Calculated properties

Formula, Space group, Method, Volume [Å3/atom]
intermetallic TiNb₂Mo₄Ag, "C2/m, No. 12", PET-OMat-S (machine-learned potential), 16.6
intermetallic Ba₃AuAg₃, "C2/m, No. 12", DFT (r2SCAN), 33.3
Sc₂SbAsO₆, "Pm, No. 6", hybrid DFT (HSE06), 14.7
SrAs₂S₆, "P3̄1m, No. 162", WC, 23.7
MoRbTeO₆, "P312, No. 149", DFT (r2SCAN), 16.9
cesium potassium indium bromide (CsK₂InBr₄), "I4/mmm, No. 139", DFT (PBEsol), 38.2
Se8Te3O, C2, rev-vdW-DF2, 27.0
ordered Sc₀.₅In₀.₅N, "P3m1, No. 156", DFT (PBEsol), 14.8